DFT results

BaSb₄O₆ (P4/mmm, tetragonal) was studied in DFT (r2SCAN), where its refractive index at a wavelength of 193 nm equals 1.867 and its imaginary refractive index (193 nm) equals 1.677.

Mo₂TaV₃C₄ (P-3m1, trigonal) was studied in optB86b-vdW (remark: doubtful: it includes the strain energy of another functional's geometry), where its formation energy per atom equals -0.28 eV per atom.

Within hybrid DFT (HSE06), Co2Ag2Ni (I4mm) is found to have a net magnetic moment μ of 0.93 μB/atom.

HgCdTe2 (P63mc) was studied in DFT (PBEsol), where its polycrystalline shear modulus in the Voigt-Reuss-Hill approximation equals 13.54 GPa, its Hill-averaged Young's modulus equals 36.63 GPa, its C11 equals 60.89 GPa, its C12 equals 35.29 GPa, its C13 equals 27.99 GPa and its C33 equals 68.69 GPa.

Within PET-OMat-S (machine-learned potential), TaIr (Pm-3m, cubic) (remark: doubtful: the cell is unstable against strain in DFT) is found to have a C11 of 50.99 GPa, a C12 of 345.9 GPa and a C44 of 29.19 GPa.

Within DFT-LDA, Co₂NiPtAl₄ (Pmm2, orthorhombic) is found to have a net magnetic moment μ of 0.04 μB/atom.

tetragonal pentatungsten trisilicide (+1.6% biaxial strain in the (110) plane) was studied in hybrid DFT (HSE06), where its V/N equals 14.5 A^3/atom.

Within DFT-LDA, ordered Cd₀.₂Hg₀.₈Te (I-4, tetragonal) (remark: doubtful: it includes the strain energy of another functional's geometry) is found to have a formation energy per atom of -0.14 eV per atom.

Ag₅Cu (P4/mmm, tetragonal) was studied in DFT-LDA, where its DOS within ~0.2 eV of EF equals 0.271 states/eV per atom.

Ca₂Pt₂In (Immm, orthorhombic) was studied in DFT (PBEsol), where its formation energy per atom equals -0.85 eV per atom.

In₂Al₅Sb₆As (R3m, rhombohedral) was studied in PET-MAD-S 1.6+D3(BJ) (machine-learned potential), where its C44 equals 22.15 GPa, its Poisson's ratio (Voigt–Reuss–Hill average) equals 0.291, its HV (empirical estimate) equals 3.794 GPa, its longitudinal wave velocity of the polycrystalline aggregate equals 4.258 km s⁻¹, its transverse sound velocity vt of the polycrystalline aggregate equals 2.313 km s⁻¹ and its Debye temperature from elastic wave velocities equals 248.5 K.

Within TASK, copper molybdate (CuMoO₄) (Cmcm, orthorhombic) is found to have a net magnetic moment μ of 0.17 μB/atom.

Y₄Al₅Zn (Amm2, orthorhombic) (+1% uniaxial strain along [100]) was studied in DFT (PBEsol), where its DOS within ~0.2 eV of EF equals 0.792 states/eV per atom, its E_strained − E_unstrained equals 0.808 meV per atom and its axial stress under uniaxial loading (tensile positive) equals 1.263 GPa.

Fe₃Pt₂PdNi₆ (Pmm2, orthorhombic) was studied in DFT-LDA, where its net magnetic moment μ equals 1.11 μB/atom.

Mn₂Zr₂CGe₂ (I4/mmm, tetragonal) was studied in LDA+SOC, where its net magnetic moment μ equals 0.26 μB/atom.

Within DFT (PBEsol), Na₄TeO₅ (I4, tetragonal) (on the lattice of Ag4TeO5) is found to have a calculated Eg (direct) of 1.905 eV.